DFT results

bare W(110) surface relative to amorphous SiO2 with 4.1 OH nm⁻², initial uptake of (cyclopentadienyl)tris(dimethylamido)hafnium after the inhibitor pyrrole (100 Pa; a full layer wherever it stays), P_prec = 10 Pa by transition-state theory on rev-vdW-DF2//r2SCAN+rVV10 (no better than guessing on published processes) (remark: this method missed its lab check on sticking probabilities; first steps on ideal surfaces, not a film's selectivity; one patch of a glass that a learned potential made; the slab has a lower form; this approach missed its lab check on selectivity; uptake on SiO2 is rough; uptake on W(110) is rough) → log10 of the uptake rate on W(110) over that on SiO2 (150 °C) -17.5, log10 of the uptake rate on W(110) over that on SiO2 (250 °C) -16.2, log10 of the uptake rate on W(110) over that on SiO2 (350 °C) -15.3